Simulation summary

With SOGGA, we obtain for the (001) surface of YbNiGa (#62) (11.0 Å slab) a density of states within about 0.2 eV of the Fermi energy of 0.594 states/eV per atom. With LDA, we obtain for a nanosheet of Ge₈SeS₃Te₄ a calculated electronic band gap of 0.59 eV. With HSE06, we obtain for a neutral La vacancy (site 2 of 2) in La8Ge5As (I-4) (28-atom cell) a density of states within about 0.4 eV of the Fermi energy of 0.382 states/eV per atom. With rev-vdW-DF2, we obtain for Nb4Mo3Rh (Pmmm) a density of states within about 0.4 eV of the Fermi energy of 0.688 states/eV per atom. Calculations on the (110) surface of Nb₂Co₂GaSb (#122) (8.2 Å slab) with r2SCAN yield a WF of 4.19 eV. With r2SCAN, we obtain for a neutral O vacancy (next to 2 Ru) in VRuMo2O10 (P4) (28-atom cell) a density of states within about 0.4 eV of the Fermi energy of 0.250 states/eV per atom, a spin polarization ratio near the Fermi energy of 44.63 %, a total magnetization of the cell of 3.994 μ_B and a largest local magnetic moment (spin contribution) of 0.710 μ_B. Calculations on neutral antisite In on the Ir sublattice in Ir₂Ni₄In₂C (#123) (36 atoms per supercell) with r2SCAN+rVV10 (remark: doubtful: the average over energy may be far from the value at the Fermi level itself, and can even change the other way) yield a density of states within about 0.4 eV of the Fermi energy of 0.453 states/eV per atom. With PBEsol, we obtain for a (110)-cut slab of ytterbium disilicate (Yb₂Si₂O₇) (~11 Å thick) a WF of 6.20 eV.